Computed values

Task: estimate the r2SCAN meta-GGA result for a hydrogen interstitial defect adjacent to a silicon vacancy in 4H-SiC (most stable configuration of each charge state) (remark: the spin is unsure; not checked against measurements).
Answer: ΔV_rel (q = -1, E_F = E_V) 3.0 Å³, relaxation volume at charge -1, Fermi level at the bottom of the conduction band 2.6 Å³, ∂E^f/∂ε_biax, (001) plane, tensile ε > 0, q = -1, E_F = VBM -17 meV/% and slope of defect formation energy vs. tensile strain, uniaxial stress along [100], charge -1, Fermi level at the valence band edge -7 meV/%